We ran r2SCAN+SOC on Mg3Ag4Al (space group I4/mmm) and found that its D(E) averaged from about 0.2 eV below to about 0.2 eV above EF is 0.213 states/eV per atom.

We ran DFT (LDA) on Co1 Cu1 S2 Y4 (space group Amm2) (-1.5% biaxial strain in the (001) plane) and found that its D(E) averaged from about 0.2 eV below to about 0.2 eV above EF is 0.650 states/eV per atom.

We ran DFT (LDA) on Ti2Ni3Rh3 (space group R-3m) and found that its D(E) averaged from about 0.2 eV below to about 0.2 eV above EF is 0.889 states/eV per atom.

We ran DFT-PBEsol on Fe2 Ru1 Sc3 Si3 (space group Amm2) (-3.6% biaxial strain in the (001) plane, other dimensions held) and found that its D(E) averaged from about 0.2 eV below to about 0.2 eV above EF is 0.409 states/eV per atom, its degree of spin polarisation around EF is 16.24 %, its largest local spin magnetic moment μ_spin is 0.254 μ_B, its ΔE vs. the undeformed cell is 46.37 meV atom⁻¹ and its average in-plane stress (σxx + σyy)/2 (tensile > 0) is -15.28 GPa.

When B1 N3 Zr4 (space group Pm-3m) (at 4 GPa) is calculated with DFT-r2SCAN, the D(E) averaged from about 0.2 eV below to about 0.2 eV above EF is 0.296 states/eV per atom.

We ran revTPSS on Pb1 Pd5 Sb1 (space group P4/mmm) and found that its D(E) averaged from about 0.2 eV below to about 0.2 eV above EF is 0.419 states/eV per atom.

When Au5 Zn3 (space group P4/mmm) is calculated with DFT-PBEsol, the D(E) averaged from about 0.2 eV below to about 0.2 eV above EF is 0.236 states/eV per atom.

We ran optB86b-vdW on Al2 La1 Sn1 Zn1 (space group I4mm) and found that its D(E) averaged from about 0.2 eV below to about 0.2 eV above EF is 0.541 states/eV per atom.

When Ge3 S2 Te4 (space group P3m1) (+1% biaxial strain in the (0001) plane) is calculated with r2SCAN+rVV10, the D(E) averaged from about 0.2 eV below to about 0.2 eV above EF is 0.585 states/eV per atom, the ΔE vs. the undeformed cell is 1.471 meV atom⁻¹ and the average in-plane stress (σxx + σyy)/2 (tensile > 0) is 0.958 GPa.

When Cu1 Ga2 Ti6 (space group P-62m) (on the lattice of Sc6CuGa2) is calculated with MS1, the D(E) averaged from about 0.2 eV below to about 0.2 eV above EF is 1.466 states/eV per atom.

We ran HISS+SOC on ZrAgGa (space group P63/mmc) (on the lattice of ZrCuGa) and found that its D(E) averaged from about 0.2 eV below to about 0.2 eV above EF is 0.525 states/eV per atom.

When Al3 Fe2 Mn1 (space group Cmmm) (at 2 GPa) is calculated with DFT (LDA), the D(E) averaged from about 0.2 eV below to about 0.2 eV above EF is 0.996 states/eV per atom, the degree of spin polarisation around EF is -58.73 % and the largest local spin magnetic moment μ_spin is 1.994 μ_B.

When Co2N (space group P-31m) is calculated with MGGAC, the D(E) averaged from about 0.2 eV below to about 0.2 eV above EF is 0.877 states/eV per atom.

When Au4 Ca2 Ga1 Zn3 (space group P-4m2) (-1.5% uniaxial strain along [110]) is calculated with DFT-r2SCAN (remark: doubtful), the D(E) averaged from about 0.2 eV below to about 0.2 eV above EF is 0.398 states/eV per atom.

When Al1 Mn1 Ni2 (space group P4/mmm) is calculated with DFT-r2SCAN, the D(E) averaged from about 0.2 eV below to about 0.2 eV above EF is 0.339 states/eV per atom, the average Fermi velocity is 5.868 10⁵ m/s, the degree of spin polarisation around EF is -15.28 %, the arithmetic mean of the Voigt and Reuss shear moduli is 87.43 GPa, the isotropic Young's modulus in the Voigt–Reuss–Hill (VRH) scheme is 223.4 GPa and the largest local spin magnetic moment μ_spin is 3.719 μ_B.

We ran DFT-HSE06 on TiNiSi3 (space group Cmmm) (on the lattice of ZrNiSi3) and found that its D(E) averaged from about 0.2 eV below to about 0.2 eV above EF is 0.220 states/eV per atom.

When Ag4 Sn1 (space group C2/m) (+3.6% biaxial strain in the (100) plane) is calculated with DFT-HSE06, the D(E) averaged from about 0.2 eV below to about 0.2 eV above EF is 0.219 states/eV per atom.

When Pd2 Se3 (space group R-3m) (at 1 GPa) is calculated with mBEEF, the D(E) averaged from about 0.2 eV below to about 0.2 eV above EF is 0.516 states/eV per atom.

We ran DFT-PBEsol on Ta1 Ti5 (space group P-62m) and found that its D(E) averaged from about 0.2 eV below to about 0.2 eV above EF is 1.482 states/eV per atom.

We ran AM05 on Na2Zn2GeSn (space group P-6m2) and found that its D(E) averaged from about 0.2 eV below to about 0.2 eV above EF is 0.327 states/eV per atom.

When Cr7 V1 (space group I4/mmm) (at 6 GPa) is calculated with DFT (LDA), the D(E) averaged from about 0.2 eV below to about 0.2 eV above EF is 0.593 states/eV per atom.

We ran DFT (LDA) on In1 Mg2 Pt2 Zn1 (space group P-4m2) (at 4 GPa) and found that its D(E) averaged from about 0.2 eV below to about 0.2 eV above EF is 0.400 states/eV per atom.

When Co5Ni3 (space group I-4m2) is calculated with DFT-PBEsol, the D(E) averaged from about 0.2 eV below to about 0.2 eV above EF is 0.991 states/eV per atom, the degree of spin polarisation around EF is -70.96 % and the largest local spin magnetic moment μ_spin is 1.714 μ_B.

We ran DFT-PBEsol on Cu3 Ni1 Ru5 (space group Imm2) (-0.5% biaxial strain in the (001) plane) and found that its D(E) averaged from about 0.2 eV below to about 0.2 eV above EF is 0.937 states/eV per atom, its ΔE vs. the undeformed cell is 0.886 meV atom⁻¹ and its average in-plane stress (σxx + σyy)/2 (tensile > 0) is -2.342 GPa.